First-principles data

We ran r2SCAN+D3(BJ) on YZr4O9 (space group P1, no. 1) (at a pressure of 10 GPa) and found that its calculated band gap is 0.0 eV.